Computed values

cleavage of CH3NC(CH2)NCH2* into CH3NCCH2* and CH2N* on MnP-type RhSi(011) terminated by Si (axis convention b < a < c) by rev-vdW-DF2 (remark: not checked against measurements) → reaction energy E_rxn, non-interacting separate adsorbates 0.10 eV
amorphous Ga-Zn oxide (Ga:Zn = 2:1), Zn atom (neighbours O at 1.93, 1.95, 2.08 and 2.10 Å; H at 1.79 Å; nearest metal Zn at 2.94 Å; 1.79 Å from the defect) at interstitial H (charge 0; as H on metal; nearest metals Zn at 1.8 Å, Zn at 1.9 Å, Zn at 2.8 Å, Zn at 3.1 Å and Ga at 3.3 Å) by r²SCAN (remark: a learned potential made the glass; the isotropic part lacks core polarization; this form is never the stable one in HSE06) → isotropic ⁶⁷Zn hyperfine coupling constant -45.8 MHz, ⁶⁷Zn hyperfine coupling A_xx (smallest-magnitude principal value) -28.8 MHz, ⁶⁷Zn hyperfine coupling A_yy (intermediate-magnitude principal value) -48.9 MHz, largest-magnitude principal value of the ⁶⁷Zn hyperfine tensor -59.6 MHz
an isolated pair of neutral Re and Au atoms, lowest electronic state found, classical scattering by the repulsive part of the potential, by centre-of-mass energy by scalar-relativistic MP2 (remark: not checked against measurements; less sure, as one determinant describes the pair poorly) → diffusion cross section at 100 eV 5.54 Å², diffusion cross section at 300 eV 3.72 Å²
Ti-substituted Hf0.5Zr0.5O2 (monoclinic, P21/c) with a Ti cation fraction of 6.25%, polar-phase (001) in-plane lattice, ε_∥ = 0%, this phase in its lowest-energy epitaxial orientation, single quasirandom Hf15Zr15Ti2O64 supercell by LDA (remark: not checked against measurements) → energy relative to the polar o-phase (Pca2_1) film -43.4 meV per formula unit
the gas-phase dissociative electron attachment e⁻ + GaH2(OEt) → GaH(OEt)⁻ + H by r2SCAN-D4//ωB97X-D3(BJ) (remark: not checked against measurements) → reaction threshold energy from thermochemistry at 0 K 1.80 eV
α-quartz SiO2, Ga atom occupying a Si lattice site next to a C atom occupying a Si lattice site, charge 0, spin 1/2, about C1 symmetry, nucleus: O with 2 Si at 1.60 to 1.62 Å, 2.58 Å from the atom with the most spin by r2SCAN on HSE06 geometries (remark: in a test radical the isotropic part was over 25% off the all-electron value) → isotropic ¹⁷O HFCC -5.08 MHz, ¹⁷O anisotropic hfi parameter (A∥ − a)/2 -11.3 MHz
gas-phase dissociative electron attachment e⁻ + ZnMe2 → ZnMe + CH3⁻ by r2SCAN-D4//ωB97X-D3(BJ) (remark: not checked against measurements) → reaction threshold energy from thermochemistry at 0 K 3.07 eV
gaseous RuClBr3, name: tribromochlororuthenium by PBE0-D3(BJ)//ωB97X-D3(BJ) (remark: not checked against measurements; a ground state's spin is unsure) → adiabatic electron affinity 3.95 eV, vertical detachment energy of the anion 4.34 eV
amorphous indium-tungsten-zinc oxide with a cation ratio of In:W:Zn = 3:1:2 by HSE (remark: a learned potential made the glass; not checked against measurements) → In contribution to the valence band maximum 2 %, W contribution to the valence band maximum 0 %, Zn contribution to the valence band maximum 10 %, O contribution to the valence band maximum 87 %
gas-phase reaction SiCl3(CH2CH2CH3) + cyclo[NHSiH2NHSiH2] → SiCl2(CH2CH2CH3)(NHSiH2NHSiH2Cl), second reactant: a molecular model of a silazane ring of two Si; surface modeled: silicon nitride by ωB97X-D3(BJ) (remark: a structure keeps a stray imaginary mode) → bond distance d(Si–N) (reactant 2, reacting bond) 1.73 angstrom, Si-N Mayer BO (reacting bond, reactant 2) 1.05, q(Si) (Hirshfeld, reacting atom of reactant 2) 0.42 e
α-AlF3(01-12) decorated with a single added AlF3 unit, reaction Al(CH3)3* → Al(CH3)3(g) at the added Al atom (originally bonded to 5 F), 1.92 nm² surface cell by HSE06-D3(BJ)//r2SCAN+rVV10 (remark: not checked against measurements; a state may be metastable) → desorption energy of the volatile etch product 1.96 eV
Sc,Ta-codoped polar orthorhombic Hf0.5Zr0.5O2 (Pca2₁) with 12.5% Sc and 12.5% Ta on the cation sites, zero external stress, single Hf12Zr12Sc4Ta4O64 SQS cell, lowest-lying free (unconstrained) switching path found, 32-f.u. cell by HSE06 on r2SCAN+rVV10 geometries (remark: the saddle is unconfirmed) → theoretical VBM–CBM gap (at the transition state) 5.2 eV
F_O in amorphous In-Ga-Zn-O (In:Ga:Zn = 5:1:3), mean across sites by HSE (remark: a learned potential made the glass; not checked against measurements; some sites trap no further electrons; some of its traps are shallow in r2SCAN, and may ionise in a larger cell) → (-1/+1) charge transition level below the CBM -1.00 eV
TiN (space group Fm-3m), cleavage on the (110) plane, with a stepped cut in a cell of 4.23 × 5.98 Å by PBEsol on rescaled r2SCAN geometries (remark: not checked against measurements; may be of another magnetic state) → relaxed work of separation W_sep for the lowest-energy structure found with r2SCAN (both surfaces combined) 4.62 J/m²
Mo(110) (clean surface), reaction MoO2Cl2 → MoO2Cl* + Cl* at a full inhibitor layer of 3-hexyne (bound by hexyne → C6H9* + ½ H2; 3.3 per nm²), less one molecule per cell,, 1.54 nm² surface unit cell, gas-phase pressure of 10 Pa by transition-state theory on optB88-vdW//r2SCAN+rVV10 (remark: not checked against measurements; an unconfirmed saddle; other bonds change too; with estimated vibrations) → log10 of the rate constant of the reverse reaction in s⁻¹ at 400 °C 9.3
two-atom system of uncharged As and Pb in free space, b = 0 trajectory on the lowest electronic state found, as a function of relative translational energy by scalar-relativistic ωB97M-V (remark: not checked against measurements) → minimum approach distance at an energy of 300 eV 0.944 angstrom, minimum approach distance at an energy of 1000 eV 0.700 angstrom, minimum approach distance at an energy of 3000 eV 0.512 angstrom
polar o-HfO2 with 6.25% of the cations replaced by Mg and 3.12% of the O sites left vacant as compensation, (111)-oriented film at +2% biaxial strain, single Hf30Mg2O62 special quasirandom structure by r²SCAN (remark: not checked against measurements) → mean static dielectric constant at fixed strain 24.3, ε_⊥ (static, normal to the film plane, fixed strain) 24.0, mean optical dielectric constant 4.56, long-axis (a) static dielectric constant, strain-clamped 20.6, strain-clamped static dielectric constant ε_bb 25.6, static k value along the polar c axis at fixed strain 26.8
CaCu4In (space group F-43m) by r²SCAN (remark: not checked against measurements) → combined area of the spin-up and spin-down Fermi surfaces 25.9 Å⁻², average Fermi velocity 6.29 ×10⁵ m/s, DOS at E_F 0.468 states/(eV atom)
the bcc W(110) / 7 N atoms per nm² / bcc W(110) junction, listed from the bottom up, close-packed rows parallel by GGA-PBEsol (remark: the same calculation in r2SCAN missed its lab check; an idealized interface) → lowest work of separation over all cuts 4.57 J/m²
InGaZnO4 (amorphous, low density, 4.75 g/cm³), O atom (neighbours Ga at 1.83 Å (which has 4 O), Zn at 1.98 Å (4 O), In at 2.18 Å (3 O); 3.72 Å from the defect) at an O vacancy (charge 0; the missing O was bonded to 3 In; nearest metals In at 1.9 Å, In at 2.0 Å, In at 3.0 Å, Zn at 3.3 Å and In at 3.6 Å) by HSE06 ΔSCF on r2SCAN geometries (remark: not checked against measurements; a learned potential made the glass) → oxygen 1s core-level binding energy minus its mean value in the film without defects -0.58 eV
substitutional Y on the Hf site with a paired O vacancy at the 180° domain boundary on the (110) plane in polar Pca2₁ Hf0.5Zr0.5O2, tetragonal pattern inverted, polar layers in registry, alternating-layer cation order along c, q = +1, defect sites (0, 0, 0) and (0.25, -0.25, -0.25) in the nonpolar reference cell, 3-coordinate O site, 1 complex per 74 Å² of DW by r2SCAN+rVV10 (remark: not checked against measurements; the defect changes its form as the wall passes; uncorrected for its images' field, which can attract the wall) → magnitude of the energy change of the defect from one domain to the other 0.117 eV
beta-Si3N4, Fe atom occupying a Si lattice site, charge +1, spin 5/2, about Cs symmetry, nucleus: Si with 4 N at 1.72 to 1.74 Å, 3.1 Å from the atom with the most spin, mean of 2 alike by HSE (remark: a state with opposed spins is lower; not HSE06's ground state; the isotropic part lacks core polarization) → ²⁹Si HFC A_xx (principal value of smallest magnitude) -4.09 MHz, ²⁹Si A-tensor principal component of second-largest magnitude -4.33 MHz, silicon-29 hyperfine interaction along the principal axis of strongest coupling -5.83 MHz
amorphous 3:1:2 indium-gallium-zinc oxide, O atom (bonded to 3 Ga; 2.67 Å from the defect) at interstitial H (charge -1; as H on metal; nearest metals Zn at 1.7 Å, Ga at 1.8 Å, In at 2.6 Å, Ga at 3.2 Å and Zn at 3.2 Å) by r²SCAN (remark: such values missed their lab check; a learned potential made the glass; usually not the lowest form at this charge) → NQCC C_Q for ¹⁷O 5.08 MHz, asymmetry η_Q of the quadrupole coupling tensor 0.15
NH2* → NH* + H* on the Si-terminated CoSi2(111) surface by harmonic transition-state theory on optB88-vdW//rev-vdW-DF2 (remark: the same calculation in rev-vdW-DF2 missed its lab check on barriers) → log10 of the rate constant of the forward reaction in s⁻¹ at 200 °C -1.0, log10 of the rate constant of the forward reaction in s⁻¹ at 300 °C 1.5, log10 of the rate constant of the forward reaction in s⁻¹ at 400 °C 3.2, log10 k_b (s⁻¹ per site, unit coverages) at 300 °C 7.0
H-covered Ge(001)-2×1, reaction H* + H* → H2(g) (recombinative desorption) at the two atoms of one dimer (Ge-H and Si-H), 2.56 nm² surface cell by HSE06-D3(BJ)//r2SCAN+rVV10 (remark: not checked against measurements; other bonds change too; the surface rearranged as it relaxed) → energy of reaction to the separated products 1.74 eV, energy change of reaction up to the adsorbed products 1.66 eV, energy required to desorb the gaseous product 0.08 eV
Ni–(cyclic C(CHCH3)CHCHCHCH) fragment on the Ni(111) surface by rev-vdW-DF2 (remark: this method missed its lab check) → formation energy referenced to solid Ni and gas-phase CH4 and H2 6.59 eV
zinc-blende SiC, W atom occupying a Si lattice site, defect charge of +2 by r²SCAN → diagonal element of the isotropic on-site force-constant matrix of W 39.5 eV/Å²
H2S adsorbed on bare Cu(110), coverage 0.93 per nm², intact by RPBE → shortest bond length between an S atom of the adsorbate and an Cu atom of the surface 2.40 angstrom
two-atom system of uncharged He and Al in free space, lowest-lying state found, measured from the free-atom dissociation limit by scalar-relativistic MP2 (remark: not checked against measurements) → pair potential V(r) at r = 0.6 Å 66.55 eV, pair potential V(r) at r = 0.7 Å 40.91 eV, pair potential V(r) at r = 0.8 Å 25.34 eV, pair potential V(r) at r = 0.9 Å 15.91 eV, pair potential V(r) at r = 1 Å 10.19 eV, pair potential V(r) at r = 1.1 Å 6.699 eV
CH3CHO on Rh(111) by optB88-vdW//rev-vdW-DF2 (remark: the same calculation in rev-vdW-DF2 missed its lab check on binding energies; some starts fell apart, so it may be short-lived) → harmonic free energy of adsorption at 10 Pa and 200 °C 0.35 eV, harmonic free energy of adsorption at 10 Pa and 300 °C 0.62 eV, harmonic free energy of adsorption at 10 Pa and 400 °C 0.90 eV
amorphous HfO2 surface with an OH density of 6.7 nm⁻², reaction O-H* + Hf(OtBu)4 → O-Hf(OtBu)3* + tBuOH (Hf(OtBu)4 = tetrakis(tert-butoxo)hafnium) at a full inhibitor layer of bis(dimethylamino)dimethylsilane (bound by SiMe2(NMe2)2 + H* → SiC4H12N* + C2H7N; 1.7 per nm²), 1.19 nm² supercell by ωB97M-V//r2SCAN+rVV10 (remark: not checked against measurements; a higher saddle may lie on the way; a surface atom is drawn up, over an unknown barrier; an unconfirmed saddle; crowded by its periodic images; one patch of a glass that a learned potential made) → barrier height measured from the adsorbed state 1.78 eV
splitting of cyclo[CH(SiH2)CHCHCHCH] into cyclo[CH(SiH)CHCHCHCH] and atomic hydrogen on silicon-terminated IrSi(011) (all species adsorbed, axes b < a < c) by r2SCAN+rVV10//rev-vdW-DF2 (remark: the same calculation in rev-vdW-DF2 missed its lab check) → E_a from the adsorbed reactant 0.22 eV